Simulation summary

Crystal  Case  Method  Remark  q(E_F = E_VBM), a-InGaZnO4 [e]  Charge state of lowest formation energy at the conduction band minimum of amorphous InGaZnO4 [e]
single oxygen vacancy with 2 extra H near the amorphous SiO2/amorphous InGaZnO4 heterointerface (model 2)  5.7 Å into the amorphous SiO2 from interface 2  DFT-r2SCAN  one site in one model; shallow levels aren't counted; the passivant doesn't stay bonded at the defect; includes a wider rearrangement of the stack  4  0.00
O vacancy with added NH near the a-Al2O3/a-InGaZnO4 interface  2.0 Å into the amorphous Al2O3 from interface 1  HISS  one site in one model; shallow levels aren't counted; includes a wider rearrangement of the stack; a charge that is stable in HSE06 wasn't tried in r2SCAN  3  0.00